Calculated properties

formula, symmetry, system, functional, remark, net spin magnetic moment per cell [Bohr magnetons], maximum local spin moment [Bohr magnetons]
hexagonal yttria, "P3̄m1, No. 164", "substitutional N impurity at the O site (6-fold site), +1% biaxial strain in the (0001) plane, 1/18 doping", DFT (PBE), -, 1.004, 0.509
MgZn₂O₃, "P3m1, No. 156", "neutral Zn vacancy (site 2 of 4), 36-atom host supercell", DFT (PBEsol), "doubtful: the moment doesn't fit the electron count, so bands are partly filled on this k-mesh", 1.75, 0.397
cubic STO, -, "substitutional La impurity at the Sr site, site fraction 1/8", PBEsol+U, doubtful, 0.185, 0.025
wurtzite zinc(II) selenide, "P6₃mc, No. 186", "substitutional Fe impurity at the Zn site, doped with 25% iron and biaxially strained by +2% in the (0001) plane", DFT-LDA, -, 4, 3.577
Na₂TaNbO₆, "R3, No. 146", "substitutional Cd impurity at the Na site (site 2 of 2), site fraction 1/6", DFT (PBE), doubtful, 0.188, 0.067
Na₃Cl₂I, "P3̄m1, No. 164", "substitutional Te impurity at the I site, site fraction 1/4", DFT (PBEsol), "doubtful: the moment doesn't fit the electron count, so bands are partly filled on this k-mesh", 0.778, 0.351
Ag2Nb2N3F3, C2, "Co substituting for Ag (next to 3 F and 2 N), 12.5% Co", DFT (PBEsol), -, 2, 1.832
Zr2PdNiSn2, R3m, "neutral Pd-on-Zr antisite (10-fold site), 24-atom cell", DFT-LDA, -, 0.004, 0.001